DFT-HSE06 run on Ba3CaSbTe2Cl in Immm finished: mass density = 4.517 g/cm³, average nearest-neighbour interatomic distance = 3.306 angstrom, a-axis length = 6.766 angstrom, lattice parameter b = 6.956 angstrom, length of lattice vector c = 13.51 angstrom, mean bond length at the Ba site for 6-fold coordination = 3.434 angstrom
PET-OMat-S (machine-learned potential) run on BeZnTe2 in Cm finished: average volume per atom = 26.0 Å³/atom
DFT-PBEsol run on VPtAl2 in P4/mmm (remark: without LO-TO splitting) finished: maximum zone-center phonon frequency (no LO-TO splitting) = 371 cm-1
r2SCAN+D3(BJ) run on CrSiTe3 in R-3, +2.4% uniaxial strain along [1-100] finished: softest optical mode frequency at q = 0 (negative if unstable) = 79.09 cm-1
rVV10 run on Sc2B in P-3m1 finished: formation enthalpy = 0.03 eV atom⁻¹
AM05 run on Mg2Pd in P-3m1 finished: formation enthalpy = -0.45 eV atom⁻¹
PET-OMAD-S (machine-learned potential) run on BaSrPd2Zn2 in P-3m1 finished: average volume per atom = 24.3 Å³/atom
LAK run on Mg2CdSc6In3 in C2/m (remark: doubtful: it includes the strain energy of another functional's geometry) finished: formation enthalpy = -0.33 eV atom⁻¹
DFT (LDA) run on Ni2Ga2Sn in P-3m1 finished: density of states N(E) averaged over approximately EF ± 0.2 eV = 0.245 states/eV per atom
PET-OMat-S (machine-learned potential) run on gamma-Ge3N4, +3% [111] uniaxial strain, lateral dimensions fixed finished: strain energy = 13.47 meV/atom, σ (uniaxial, tension positive) = 13.65 GPa
DFT-r2SCAN run on Ta3TiCN3 in P4mm finished: formation enthalpy = -1.16 eV atom⁻¹
DFT-HSE06 run on LaV2Si2C in P4/mmm finished: K0 = 163 GPa
r2SCAN+SOC run on TaInSeCl4 in C2 finished: formation enthalpy = -1.27 eV atom⁻¹
PET-OMat-S (machine-learned potential) run on Hg2GeSiAs4 in I-4 (remark: without LO-TO splitting) finished: maximum zone-center phonon frequency (no LO-TO splitting) = 345 cm-1
DFT-PBEsol run on TiPtAl2 in P4/mmm finished: K0 = 150 GPa
DFT-PBEsol run on CaMg3Bi2N6 in P1 finished: average volume per atom = 15.3 Å³/atom
DFT-HSE06 run on AgPbAsO4 in P-1 finished: computed band gap Eg = 3.41 eV
SCAN run on ZrVCu in Imma, in the ZrVIr lattice (remark: doubtful: the cells may be in different spin or electronic states, so their differences needn't come from the stated change) finished: density of states N(E) averaged over approximately EF ± 0.2 eV = 0.863 states/eV per atom
DFT-r2SCAN run on CdBe5S5Se in P3m1 finished: mass density = 3.334 g/cm³, average nearest-neighbour interatomic distance = 2.145 angstrom, a-axis length = 3.568 angstrom, length of lattice vector c = 17.92 angstrom, mean Be-site bond distance (CN = 4) = 2.162 angstrom
PET-OMat-S (machine-learned potential) run on RbAlPH in P63mc finished: single-crystal elastic constant C44 = 20.76 GPa, Poisson's ratio νH in the Hill approximation = 0.229, polycrystalline longitudinal elastic wave velocity vl = 4.948 km/s, transverse sound velocity vt of the polycrystalline aggregate = 2.934 km/s, elastic Debye temperature θD = 344.5 K
DFT-r2SCAN run on Hf3ZrTi2Au3Cu3 in Cmm2, -1.2% strain applied along the [001] axis finished: softest optical mode frequency at q = 0 (negative if unstable) = 52.72 cm-1
DFT-PBEsol run on Pb5CdSe3Te3 in P3m1 finished: hole eff. mass (directional harmonic avg.) = 0.203 m0, polycrystalline shear modulus in the Voigt-Reuss-Hill approximation = 21.77 GPa, E_VRH = 57.19 GPa, single-crystal elastic constant C11 = 75.16 GPa, single-crystal elastic constant C12 = 38.40 GPa
DFT (LDA) run on Rb2Li2Cd2Se3S in C2 (remark: doubtful: it includes the strain energy of another functional's geometry) finished: formation enthalpy = -1.13 eV atom⁻¹
PET-OMat-S (machine-learned potential) run on ScSi2NbO8 in I-4m2 finished: K0 = 207 GPa